Simulation summary

## Hf$_2$BBi (R$\bar{3}$m)
r2SCAN results
cell volume per atom: 19.4 A^3/atom

## La$_7$Ir$_3$ (P6$_3$mc)
r2SCAN results
average atomic basin volume of lanthanum from Bader analysis: 28.2 Å^3
average atomic basin volume of iridium from Bader analysis: 32.6 Å^3

## Y$_3$Co$_7$Ga$_2$ (R$\bar{3}$m)
r2SCAN results
plasma frequency ω$_p$: 1.83 eV
Fermi-surface rms average of v$_F$: 1.79 ×10⁵ m/s
interconnect figure of merit ρλ: 28.5 ×10⁻¹⁶ Ω m²
smallest principal plasma frequency: 1.79 eV
maximum plasma frequency: 1.92 eV
figure of merit ρλ along the optimal transport axis: 27.5 ×10⁻¹⁶ Ω m²

## Sr4RhGa3 (Pmm2)
r2SCAN results
average atomic basin volume of strontium from Bader analysis: 23.2 Å^3
average atomic basin volume of rhodium from Bader analysis: 37.8 Å^3
average atomic basin volume of gallium from Bader analysis: 36.1 Å^3

## La2RhAuCd4 (Amm2)
r2SCAN results
spectral position of the reflectivity minimum: 700 nm
dip reflectivity R$_{dip}$: 48 %

## HgIn$_6$Te$_4$ (P$\bar{1}$)
r2SCAN+rVV10 results
shear modulus: 11.8 GPa
elastic modulus: 31.9 GPa
transverse contraction ratio: 0.35
volumetric mass density: 6.95 g/cm^3
inverse volume compressibility: 35.5 GPa
universal anisotropy: 1.9

## C$_{13}$H$_{11}$ClN$_2$OPt (P$\bar{1}$)
r2SCAN+rVV10 results
effective electron mass at 10° to the a* axis: 2.3 m0
conduction-band effective mass at 15° from [01$\bar{1}$]: 4.2 m0
electron effective mass m$_e$* (22° off the b-axis): 20 m0

## YNbFe4 (F-43m)
r2SCAN results
total magnetic moment per atom: 1.20 μB per atom